Al2O3 (amorphous, bare surface), surface Al atom (bonded to 3 O, and to O of the adsorbate; 0.6 Å below the adsorbate-free surface's top heavy atom) beside reacted MeOH (split into CH3O (on Al) and H (on O)), adsorbate coverage of 0.90 per nm²
functional: PBEsol ΔSCF on r2SCAN+rVV10 geometries
remark: one small patch, and a learned potential made the glass; its calibration, in a metal, may not carry over; other products may be lower
Al 2p3/2 core-level binding energy (CLBE, from the surface's pre-adsorption vacuum level, aligned to one measured peak): 79.83 eV

clean AlN(10-10) surface, surface Al atom (bonded to 4 N; level with the adsorbate-free surface's top heavy atom) beside reacted F2 (split into 2 × F (on Al)), adsorbate coverage of 1.08 per nm²
functional: r2SCAN ΔSCF on r2SCAN+rVV10 geometries
remark: its lab check passed, but had no case like this; its calibration, in a metal, may not carry over; other products may be lower
Al 2p3/2 core-level binding energy (CLBE, from the surface's pre-adsorption vacuum level, aligned to one measured peak): 77.83 eV

uncovered (111) face of aluminum, surface Al atom (bonded to 8 Al, and to Ru of the adsorbate; 0.1 Å below the adsorbate-free surface's top heavy atom; one of 2 alike) beside the adsorbed product of the step RuCp2 → Ru(C5H5)* + C5H5*, adsorbate coverage of 0.91 per nm²
functional: r2SCAN ΔSCF on r2SCAN+rVV10 geometries
remark: its lab check passed, but had no case like this; the product may have lower forms
Al 2p3/2 binding energy (referenced to the Fermi level, calibrated to one measured line): 72.16 eV
aluminum 2p3/2 core-electron binding energy shift (ΔCEBE) from the same level in the substrate: -0.49 eV
Al 2p3/2 XPS shift due to initial-state effects, measured from the substrate's own peak: -0.60 eV
Al 2p3/2 final-state shift vs. the substrate line: 0.11 eV